Simulation summary

Crystal & Symmetry & Method & Result \\
\hline
LiPtBe$_4$ & No. 216 & DFT (r2SCAN) & imaginary part of the dielectric constant due to interband transitions at 0.5 eV 28; imaginary part of the dielectric constant due to interband transitions at 0.75 eV 28; imaginary part of the dielectric constant due to interband transitions at 1 eV 7.6; imaginary part of the dielectric constant due to interband transitions at 1.25 eV 6.5; imaginary part of the dielectric constant due to interband transitions at 1.5 eV 7.2; imaginary part of the dielectric constant due to interband transitions at 2 eV 7.1 \\
Hf$_2$Ta$_3$Ir & No. 194 & DFT (r2SCAN) & imaginary part of the dielectric constant due to interband transitions at 3 eV 14; imaginary part of the dielectric constant due to interband transitions at 5 eV 9.7 \\
ScRuGe & No. 189 & DFT (r2SCAN) & imaginary part of the dielectric constant due to interband transitions at 0.5 eV 3.7; imaginary part of the dielectric constant due to interband transitions at 0.75 eV 17; imaginary part of the dielectric constant due to interband transitions at 1 eV 23; imaginary part of the dielectric constant due to interband transitions at 1.25 eV 19; imaginary part of the dielectric constant due to interband transitions at 1.5 eV 24; imaginary part of the dielectric constant due to interband transitions at 2 eV 20 \\
TiMo$_2$Sn & No. 40 & DFT (r2SCAN) & imaginary part of the dielectric constant due to interband transitions at 3 eV 23; imaginary part of the dielectric constant due to interband transitions at 5 eV 8.2 \\